Calculated properties

At the HSE06 level, a neutral Ba vacancy in Ba2PbB6O12 (R-3) (42-atom cell) shows a mean radial displacement of the defect's first coordination shell (positive outward) of 0.263 Å and a largest displacement of a host atom of 0.557 Å.
According to HSE12, Al substituting for In (site 1 of 2) in In3Te4 (R-3m) (1 in 12) (remark: doubtful) has an electronic DOS in a window of about ±0.4 eV centered on the Fermi energy of 0.187 states/eV per atom.
At the MACE-MPA-0 (machine-learned potential) level, a neutral Mn interstitial in LaMn4Al8 (I4/mmm) (26-atom cell, from the pure elements) (remark: not the ground state) shows a formation energy E_f of 2.0 eV.
According to LDA, the (101) Al₄Mo₂Sc surface (I4/mmm) (thickness t = 4.1 Å) has a WF of 4.7 eV.